Simulation summary

Mo(CO)6 adsorbate on the (110) face of chlorinated rutile TiO2, 2.6 terminal Cl/nm² and 2.6 bridging Cl/nm², coverage 0.87 per nm², intact by r2SCAN+rVV10 => shortest bond from adsorbate O to surface Ti 2.28 Å, largest adsorption-induced change in Mo-C bond length -0.052 Å, largest adsorption-induced change in C-O bond length 0.019 Å